Compound & System & Method & Remark & lg(k/s⁻¹) at 100 °C, total for one-step unimolecular decomposition & lg(k/s⁻¹) at 200 °C, total for one-step unimolecular decomposition & lg(k/s⁻¹) at 300 °C, total for one-step unimolecular decomposition & lg(k/s⁻¹) at 400 °C, total for one-step unimolecular decomposition & T at which k_uni,tot = 0.01 s⁻¹ (one-step decomposition) [°C] \\
\hline
gaseous AlH(CH3)Br & 10 Pa in 100 Pa of N2 & unimolecular rate theory on ωB97M(2)//PBE0-D3(BJ) & the same calculation in ωB97M-V missed its lab check on main-group rates & -27.2 & -18.7 & -13.1 & -9.1 & 705 \\